First-principles data

BEEF-vdW run on Pt2Pd4Ge3 (space group Amm2, orthorhombic) (remark: doubtful: the cell and its end members may not have kept one structure) finished: mixing enthalpy with respect to P-62m Pt2Ge and P-62m Pd2Ge = -31.97 meV per atom